Simulation summary

the gas-phase oxidative addition Rh(Me-amd)(CO) + CH3CH2I → Rh(Me-amd)(C2H5)I(CO), Me-amd: N,N'-dimethylacetamidinate by ωB97X-D3(BJ) → Rh Hirshfeld charge (product) 0.39 e
gas-phase oxidative-addition pathway from RhCl(PF3) + SiHCl3 to RhH(SiCl3)Cl(PF3) by ωB97X-D3(BJ) → Rh Hirshfeld charge (product) 0.21 e